First-principles data

- 4H-silicon carbide, Mg_Si–P_C, 4H polytype, charge state +2, C_3v symmetry: r2SCAN meta-GGA (remark: the ground state's spin is unsure) ⟨d(Mg–C)⟩ over 3 C neighbors of the defect Mg 2.087 angstrom, total spin magnetic moment 3 μB